Compound  Functional  Remark  Result
monolayer PtTe2 stacked on monolayer Bi2Te3  HSE06 with r²SCAN's spin-orbit shift  unreliable, as it has next to no gap  computed band gap of PtTe2 0.646 eV
monolayer arsenene stacked on monolayer Bi2Te2Se  HSE06 with r²SCAN's spin-orbit shift  -  computed band gap of arsenene 2.12 eV